Computed values

## monoclinic hafnium oxide, nearest-neighbor Ti_Hf–S_O pair, -2 charge state, total spin 1, O site with 3 bonds to Hf averaging 2.08 Å, approximate point group C1
DD-PBE0 on HSE06 geometries results
spin population summed over all Hf atoms: 0.14 electrons
spin population summed over all O atoms: 0.27 electrons
spin population summed over all S atoms: 0.03 electrons
spin population summed over all Ti atoms: 1.56 electrons